DFT results

At the DD-r2SCAN level, B$_{\mathrm{Si}}$ in β-Si$_{3}$N$_{4}$ (in its lowest form at each charge) (remark: not checked against measurements) shows a (0/1-) acceptor level above the valence band of 1.38 eV, a pressure derivative of the (0/-1) level position above the valence-band maximum of -5 meV/GPa and a shift per unit pressure of the (0/-1) trap depth measured from the conduction band edge, E$_{C}$ − E$_{T}$ of 19 meV/GPa. At the rev-vdW-DF2 level, C on S's site in free-standing monolayer 1T-HfS2 (remark: the same atoms are lower as another defect; one charge is never the lowest in HSE06 (negative U); such values missed their lab check) shows a (0/1-) acceptor level above the valence band of 0.77 eV, a (0/1-) acceptor level below the conduction band of 0.45 eV and an ε(0/-1) − E$_{vac}$ of -5.74 eV. According to HSE06, Mg$_{\mathrm{Sn}}$ in rutile SnO$_{2}$ (in its lowest form at each charge) (remark: not checked against measurements) has a (1-/2-) double acceptor level above the valence band of 1.20 eV, a pressure derivative of the (-1/-2) level position above the valence-band maximum of 0 meV/GPa and a shift per unit pressure of the (-1/-2) trap depth measured from the conduction band edge, E$_{C}$ − E$_{T}$ of 55 meV/GPa. At the r2SCAN with HSE06 band edges level, Sr$_{\mathrm{Hf}}$ in monoclinic HfO$_{2}$ (remark: a charge may not be stable; the carriers may be the host's own; the host's gap may be too narrow; the carriers probably lie mostly on the host's atoms) shows a (2+/0) transition level above the valence band of 0.19 eV and a (2+/0) transition level below the conduction band of 5.49 eV. At the G0W0@r2SCAN + r2SCAN relaxation energies level, Sb$_{\mathrm{Ta}}$ in ferroelectric LiTaO$_{3}$ (remark: the host's gap is unsure; not converged with the cell's size; not checked against measurements) shows a (0/2-) transition level above the valence band of 4.70 eV. According to DD-r2SCAN, the H$_{\mathrm{i}}$-C$_{\mathrm{B}}$ associate in B1 N1 (F-43m, no. 216) (in its lowest form at each charge) (remark: not checked against measurements) has a (0/2-) transition level above the valence band of 6.03 eV, a pressure derivative of the (0/-2) level position above the valence-band maximum of 19 meV/GPa and a shift per unit pressure of the (0/-2) trap depth measured from the conduction band edge, E$_{C}$ − E$_{T}$ of -15 meV/GPa. At the r²SCAN level, N on O's site in amorphous In-Ga-Zn oxide (In:Ga:Zn = 1:1:2) (at an O site originally bonded to Zn at 1.93 Å, Zn at 2.01 Å, In at 2.08 Å, Zn at 2.11 Å) (remark: a learned potential made the glass; not checked against measurements, and a related check on crystals missed; one site in one model) shows a (1+/1-) transition level above the valence band of 0.93 eV. According to r2SCAN with HSE06 band edges + a polaron self-interaction correction, P on Si's site in ZrSiO4 (I41/amd) (remark: a charge may not be stable; the host's gap may be too narrow; this method missed its lab check) has a (1+/0) donor level above the valence band of 5.47 eV and a (1+/0) donor level below the conduction band of 0.98 eV. According to r2SCAN+rVV10 on r2SCAN geometries, an extra Ru atom in PSG with P:Si = 1:8 (mean over cells' lowest sites) (remark: not checked against measurements; the glass is a bond-switching model; inside a band) has a (3+/2+) triple donor level above the valence band of -0.23 eV. According to DD-RSH-CAM, Ti$_{\mathrm{Ge}}$ in argutite (GeO$_{2}$) (remark: less sure for a partly filled d or f shell; the host's gap may be too wide; this method missed its lab check) has a (0/1-) acceptor level above the valence band of 4.28 eV and a (0/1-) acceptor level below the conduction band of 0.96 eV. At the HISS level, N$_{\mathrm{Si}}$ in zinc blende SiGe (F-43m, no. 216) (an ordered alloy, net spin 1 μB at charge 0 and 0 μB at charge -1, in a metastable form at charge -1) (remark: the same atoms are lower as another defect; this method missed its lab check) shows a (0/1-) acceptor level above the valence band of 1.16 eV and a (0/1-) acceptor level below the conduction band of 0.19 eV. At the r²SCAN level, interstitial O in amorphous In-Zn oxide (In:Zn = 5:1) (at a site where it rests at charge 0 as a peroxide ion, with O bonded to In at 2.19 Å, In at 2.20 Å, In at 2.64 Å, and O bonded to In at 2.13 Å, In at 2.29 Å) (remark: a learned potential made the glass; not checked against measurements, and a related check on crystals missed; one site in one model; includes a lasting rearrangement of the glass) shows a (0/2-) transition level above the valence band of 0.89 eV.